Computed values

Sb on Se's site in free-standing monolayer 2H-MoSe2
functional: r2SCAN+rVV10
remark: a lower bound, as the guest's own compounds aren't counted; not checked against measurements
E_f(q = 0), Mo-rich, μ_Sb = μ(solid Sb): 1.15 eV
E_f(q = 0), Se-rich, μ_Sb = μ(solid Sb): 2.17 eV

Ti on N's site in free-standing monolayer h-BN
functional: DFT-HSE06
remark: the same atoms are lower as another defect; depends on the cell's size; not checked against measurements
formation energy when neutral (from hcp Ti and N2 gas): 9.62 eV

substitutional Ti on the Zr site in freestanding 1T-ZrSe2 monolayer
functional: DFT-HSE06
remark: a lower bound, as the guest's own compounds aren't counted; not checked against measurements
neutral defect formation energy under Zr-rich conditions, with μ_Ti referenced to hcp Ti: 0.98 eV
neutral defect formation energy under Se-rich conditions, with μ_Ti referenced to hcp Ti: -3.73 eV

N2 on S's site in free-standing monolayer 2H-WS2
functional: DFT-HSE06
remark: the same atoms are lower as another defect; not checked against measurements
E_form (neutral) relative to the isolated N2 molecule and α-S: 3.87 eV

W-site Mo paired with a neighbouring Se vacancy in free-standing ML 2H-WSe2
functional: DFT-HSE06
remark: a lower bound, as the guest's own compounds aren't counted; not checked against measurements
E_f (q = 0, W-rich, μ_Mo = μ(bcc Mo)): 1.59 eV
E_f (q = 0, Se-rich, μ_Mo = μ(bcc Mo)): 0.62 eV

O-on-S substitutional defect in unsupported monolayer 2H-MoS2 subjected to 2% equibiaxial compression
functional: DFT-HSE06
remark: a lower bound, as the guest's own compounds aren't counted; not checked against measurements
formation energy in charge state 0, Mo-rich conditions, with O in equilibrium with O2 gas: -2.73 eV
formation energy in charge state 0, S-rich conditions, with O in equilibrium with O2 gas: -1.29 eV

substitutional defect Cr_Mo in an unsupported 2H-MoTe2 sheet one monolayer thick
functional: r2SCAN+rVV10
remark: a lower bound, as the guest's own compounds aren't counted; not checked against measurements
E_f (q = 0, Mo-rich, μ_Cr = μ(bcc Cr)): 0.68 eV
E_f (q = 0, Te-rich, μ_Cr = μ(bcc Cr)): 0.01 eV

P-doped Janus 2H-WSSe monolayer, P on the S sublattice, free-standing
functional: r2SCAN+rVV10
remark: not checked against measurements
formation energy when neutral (from black P and α-S): 2.01 eV

interstitial N inside the layer of free-standing monolayer MoSi2N4
functional: rev-vdW-DF2
remark: the same atoms are lower as another defect; not checked against measurements
formation energy of the neutral defect relative to gas-phase N2: 5.57 eV

Nb on Ti's site in free-standing monolayer TiS3
functional: DFT-HSE06
remark: not checked against measurements
formation energy when neutral (from bcc Nb and hcp Ti): 0.76 eV

substitutional Br on the S site in freestanding 1T-HfS2 monolayer
functional: r2SCAN+rVV10
remark: depends on the cell's size; not checked against measurements
formation energy of the neutral defect relative to solid Br and α-S: 0.49 eV

a vacancy of Se in free-standing monolayer 1T-PtSe2
functional: r2SCAN+rVV10
remark: depends on the cell's size; not checked against measurements
E_f(q = 0), referenced to bulk Se: 2.07 eV
E_f (q = 0, Pt-rich): 1.53 eV
E_f (q = 0, Se-rich): 2.07 eV